Calculated properties

formula	case	method	remark	thermochemical threshold energy at 0 K [eV]
the gas-phase dissociative electron attachment e⁻ + SiCl3(iPr-amd) → SiCl2(iPr-amd) + Cl⁻	iPr-amd: N,N'-diisopropylacetamidinato	ωB97M-V//ωB97X-D3(BJ)	not checked against measurements	1.02
gas-phase dissociative ionization e⁻ + ZnMe(OAc) → Zn(OAc)⁺ + CH3 + 2 e⁻	-	CCSD(T)//ωB97X-D3(BJ)	not checked against measurements	11.14
gas-phase dissociative ionization e⁻ + SiF3(iPr-amd) → SiF3 + iPr-amd⁺ (rearranged) + 2 e⁻	iPr-amd: N,N'-diisopropylacetamidinato	ωB97M-V//ωB97X-D3(BJ)	not checked against measurements	10.38
gas-phase ion-pair formation e⁻ + As(NEt2)2(OH) → As(NEt2)(OH)⁻ + NEt2⁺ (rearranged) + e⁻	-	ωB97M-V//ωB97X-D3(BJ)	not checked against measurements	6.71
gas-phase electron–WF5(NiPr2) collision process yielding the WF4(NiPr2)⁺ fragment ion, a neutral F atom and 2 free electrons	-	PBE0-D3(BJ)//ωB97X-D3(BJ)	not checked against measurements	11.57
the gas-phase ion-pair formation e⁻ + Pt(CO)2(thf) → Pt(CO)2⁻ + THF⁺ + e⁻	thf: tetrahydrofuran	ωB97M-V//ωB97X-D3(BJ)	not checked against measurements	8.68
the gas-phase dissociative electron attachment e⁻ + LaCl2(OtBu) → LaCl(OtBu)⁻ + Cl	-	ωB97M-V//ωB97X-D3(BJ)	not checked against measurements	4.44
the gas-phase dissociative electron attachment e⁻ + Cu(OH)(iPr-amd) → Cu(OH) + iPr-amd⁻	iPr-amd: N,N'-diisopropylacetamidinato	r²SCAN-D4//ωB97X-D3(BJ)	not checked against measurements	1.29
gas-phase dissociative ionization e⁻ + Mn(OH)(hfac) → Mn(OH)⁺ + hfac + 2 e⁻	hfac: hexafluoroacetylacetonato	PBE0-D3(BJ)//ωB97X-D3(BJ)	not checked against measurements	12.08
gas-phase dissociative electron attachment e⁻ + CoCp(chd) → Co(chd)⁻ + Cp	chd: 1,3-cyclohexadiene	ωB97M-V//ωB97X-D3(BJ)	not checked against measurements; the double hybrid and the other functionals disagree; a ground state's spin is unsure	3.70
the gas-phase dissociative electron attachment e⁻ + CoCp(vtms) → Co(vtms) + Cp⁻	vtms: vinyltrimethylsilane	ωB97M-V//ωB97X-D3(BJ)	not checked against measurements; a ground state's spin is unsure; spin-contaminated	2.28
gas-phase dissociative ionization e⁻ + BCl2(NMe2) → BCl2 + NMe2⁺ (rearranged) + 2 e⁻	-	r²SCAN-D4//ωB97X-D3(BJ)	not checked against measurements	10.95
gas-phase dissociative ionization e⁻ + Co(acac)(C4H6) → Co(acac)⁺ + 1,3-C4H6 + 2 e⁻	acac: acetylacetonato, ligand: butadiene	B2GP-PLYP-D3(BJ)//ωB97X-D3(BJ)	not checked against measurements	8.20
gas-phase ion-pair formation e⁻ + P(NH2)(OtBu)2 → P(NH2)(OtBu)⁺ + OtBu⁻ + e⁻	-	PBE0-D3(BJ)//ωB97X-D3(BJ)	not checked against measurements	7.94
gas-phase dissociative electron attachment e⁻ + PH(NEtMe)2 → P(NEtMe)2⁻ + H	-	ωB97M-V//ωB97X-D3(BJ)	not checked against measurements	2.65
gas-phase ion-pair formation e⁻ + MgCp(OtBu) → MgCp⁺ + OtBu⁻ + e⁻	-	B2GP-PLYP-D3(BJ)//ωB97X-D3(BJ)	not checked against measurements	8.97
the gas-phase dissociative ionization e⁻ + MnCp(CO)(SMe2) → MnCp(SMe2) + CO⁺ + 2 e⁻	-	PBE0-D3(BJ)//ωB97X-D3(BJ)	not checked against measurements	15.45
gas-phase dissociative electron attachment e⁻ + InCp3 → InCp2⁻ + Cp	-	B2GP-PLYP-D3(BJ)//ωB97X-D3(BJ)	not checked against measurements	-0.83
gas-phase dissociative electron attachment e⁻ + MnCp(CO)2(PF3) → Mn(CO)2(PF3) + Cp⁻	-	B2GP-PLYP-D3(BJ)//ωB97X-D3(BJ)	not checked against measurements; the double hybrid and the other functionals disagree; spin-contaminated	4.56
gas-phase dissociative electron attachment e⁻ + Co(EtCp)F → Co(EtCp) + F⁻	-	ωB97M-V//ωB97X-D3(BJ)	not checked against measurements	2.07
gas-phase ion-pair formation e⁻ + BMe2(CH2Ph) → BMe2⁺ + CH2Ph⁻ + e⁻	-	PBE0-D3(BJ)//ωB97X-D3(BJ)	not checked against measurements	9.01
gas-phase dissociative ionization e⁻ + GaF3(NHMe2) → GaF2(NHMe2)⁺ + F + 2 e⁻	-	CCSD(T)//ωB97X-D3(BJ)	not checked against measurements	12.57
gas-phase ion-pair formation e⁻ + MnCp(CO)(NCMe) → Mn(CO)(NCMe)⁺ (rearranged) + Cp⁻ + e⁻	NCMe: acetonitrile	r²SCAN-D4//ωB97X-D3(BJ)	not checked against measurements; a ground state's spin is unsure	7.25
gas-phase dissociative ionization e⁻ + FeCpMe(CO)2 → FeMe(CO)2 + Cp⁺ + 2 e⁻	-	r²SCAN-D4//ωB97X-D3(BJ)	not checked against measurements; the double hybrid and the other functionals disagree; a ground state's spin is unsure	12.17